Compound, Symmetry, Theory, Remark, Mixing energy relative to Ca2ScAgTe4 and Sr2ScAgTe4 in the P2/m structure [meV per atom]
monoclinic SrCaScAgTe4, P2/m, optB88-vdW, doubtful: the cell and its end members may not have kept one structure, -15.06